vdW-DF-C09 gives hexagonal Al2AuAgO4 (#187) a cell volume per atom of 11 Å³ per atom.